With ωB97X-D3(BJ), we obtain for gaseous RhF2(NH2)⁻ (doublet, anion of: amidodifluororhodium) a Rh-F distance (center to ligand) of 1.956 Å, a Rh-N distance of 1.961 Å, a F-Rh-F angle of 172 degrees and a F-Rh-N angle of 93 degrees. With LAK on r2SCAN geometries, we obtain for an In atom (bonded to 6 O at 2.07 to 2.34 Å) in amorphous indium-zinc oxide (5:1 In:Zn) (quenched structure 2, no defects) (remark: such values missed their lab check, which had only other elements; a learned potential made the glass) a quadrupole coupling C_Q of ¹¹⁵In of 243 MHz. With r2SCAN on r2SCAN+rVV10 geometries, we obtain for a surface Ti atom (bonded to 8 Si, and to N of the adsorbate; 0.1 Å below the adsorbate-free surface's top heavy atom) beside reacted N2O (split into N2 (on Ti) and O (on Si and Ti)) on pristine (001) facet of C54-type TiSi2 (θ = 0.64 nm⁻²) (remark: the thin slab distorts; the surface is metastable, as it has a lower form; other products may be lower) a Bader charge of Ti (ground state) of 1.28 e and a Bader charge of Ti (with the core hole, counting its charge) of 0.88 e. Calculations on the O interstitial in hafnium mononitride (HfN) (No. 225) (O absorbed from O2 gas into its preferred site, coordinated to 4 Hf and 4 N) with RPBE on rescaled r2SCAN geometries (remark: not checked against measurements) yield a solution energy (without zero-point energy) of -0.21 eV and a solution energy (with zero-point energy from r2SCAN) of -0.13 eV. Calculations on gaseous NbF3 (name: niobium trifluoride) with B2GP-PLYP-D3(BJ)//ωB97X-D3(BJ) (remark: the singlet is spin-contaminated, so the true gap may differ much; a ground state's spin is unsure) yield an electronic energy of the singlet relative to the triplet of 0.13 eV. Calculations on SiMe3F adsorbed on hydroxylated monoclinic HfO2(-111), with 2.3 terminal OH and 2.3 bridging OH per nm² (molecularly adsorbed at 0.76 per nm²) with rev-vdW-DF2//r2SCAN+rVV10 (remark: not checked against measurements; at best metastable, as a reacted form is lower in r2SCAN+rVV10) yield an adsorption energy (negative if bound) of -0.84 eV. Calculations on B-doped SiGe (F-43m, 6.25% of Si sites substituted, 1.5×10²¹ cm⁻³) (neutral dopants arranged periodically in an ordered alloy, fixed undoped r2SCAN cell, without spin-orbit interaction) with TASK on r2SCAN geometries (remark: not checked against measurements) yield a number of free holes per dopant of 1. Calculations on the reaction Hf(MeCp)2Me(OMe) → C14H19HfO* + H* (by C-H scission; Hf(MeCp)2Me(OMe) = methoxo(methyl)bis(methylcyclopentadienyl)hafnium) on bare W(110) (1.13 nm² cell, gas at 10 Pa) with transition-state theory on rev-vdW-DF2//r2SCAN+rVV10 (remark: this method missed its lab check on sticking probabilities; crowded by its periodic images; the adsorbed molecule has a nearly broken bond; with estimated vibrations) yield a Arrhenius activation energy of the reaction from the adsorbed state (250 °C) of 0.09 eV and a log10 of the rate constant of the reaction from the adsorbed state in s⁻¹ (250 °C) of 12.6. With RPBE//rev-vdW-DF2, we obtain for atomic N adsorbed on Co/Si-terminated CoSi2(110) (remark: the same calculation in rev-vdW-DF2 missed its lab check) a formation energy (against NH3(g) and H2(g)) of 0.93 eV. With r2SCAN-D4//PBE0-D3(BJ), we obtain for the gas-phase reaction [La(NHMe)3]2 → 2 La(NHMe)3 (remark: not checked against measurements) a dissociation enthalpy at 298 K of 183.9 kJ/mol. With DFT-PBEsol, we obtain for the band of the rock of CH3 bonded to Si (mixed with the antisymmetric Si-C stretch of CH3 bonded to Si; the 3rd highest in wavenumber of 3 such; 3 modes per cell) at the reacting site after the step O-H* + SiMe3(OEt) → O-SiMe3* + EtOH on amorphous SiO2 with 4.1 OH per nm² (1.5 nm² cell) (remark: not checked against measurements; one small patch, and a learned potential made the glass; the product may have lower forms; rough, from few k-points) an infrared intensity (per cell, summed over both in-plane directions) of 5.3 km/mol. With scalar-relativistic CCSD(T), we obtain for a single gas-phase pair of neutral V and Ba atoms (head-on impact, CM-frame energies, lowest electronic state obtained) (remark: not checked against measurements; less sure, as one determinant describes the pair poorly) a distance of closest approach (at 1 eV) of 2.162 Å, a distance of closest approach (at 3 eV) of 1.955 Å, a distance of closest approach (at 10 eV) of 1.689 Å, a distance of closest approach (at 30 eV) of 1.425 Å and a distance of closest approach (at 300 eV) of 0.870 Å.